{"formula": "orthorhombic ordered Mg0.75Cd0.25Te(010) surface", "sg": "Pmn21", "case": "against: water", "xc": "band alignment (HSE06, as a correction to r2SCAN+rVV10)", "minimum HSE06 band-edge margin of the lowest-energy surface for straddling the water redox potentials at neutral pH [eV]": 0.80}